Simulation summary

Within r2SCAN, YAgPd₆O₈ in Pm3̄, cubic is found to have a lattice constant a of 5.776 Å.

Within PBEsol, the (110) surface of RuPtNi3Al5 in P4mm (6.3 Å film) is found to have a surface energy of 1.81 J/m².

Within optPBE-vdW, an Y₆RhZn₅(010) slab in Cmmm, orthorhombic (7.4 Å thin film) (remark: doubtful: it includes the strain energy of another functional's geometry) is found to have a surface energy of 1.17 J/m².

Within PBEsol, CeTiGe in I4/mmm, tetragonal is found to have a volume of 20.8 Å³ per atom.

an ordered Mg₀.₅Hg₀.₅Se(100) slab in Pna2₁, orthorhombic (3.7 Å thin film) was studied in PET-MAD-S 1.6+D3(BJ) (machine-learned potential), where its surface energy equals 0.37 J/m².

Within HISS, a Nb₃N₂(101̄1) slab in R3̄c, rhombohedral (4.3 Å thin film) is found to have a work function of 3.13 eV.

Within r2SCAN+rVV10, the V(Pb) (q = 0) defect (site 1 of 5) in Pb₅SnS₅Te in Cm, monoclinic (calculated in a cell of 36 atoms) is found to have a calculated widest gap near the Fermi level of 1.217 eV and a calculated gap between filled and empty levels of 1.217 eV.

The Rh(Ge) defect in GeBi₂Te₄ in R3̄m, rhombohedral (substituted fraction x = 1/4) was studied in LDA (remark: doubtful: it includes the strain energy of another functional's geometry), where its substitution energy equals 0.35 eV.

SrCaMg4O6 in C2/m was studied in LDA, where its calculated band gap equals 3.32 eV.

A 2D form of OsO₂Cl₂ was studied in HSE06, where its density of states within about 0.4 eV of the Fermi level equals 0.569 states/eV per atom.

Sr5PbTe6 in P-31m was studied in HSE06, where its energy of mixing from SrTe and PbTe in the P63/mmc structure equals 4.796 meV/atom.

an AuCu₂Sn₃(112̄0) slab in R3̄, rhombohedral (3.6 Å thin film) was studied in PET-OMat-S (machine-learned potential), where its surface energy equals 0.57 J/m².